{"formula": "CrZn13", "sg": "C2/m", "xc": "PBEsol", "mean distance from the Cr site to its 12 nearest neighbours [Å]": 2.562}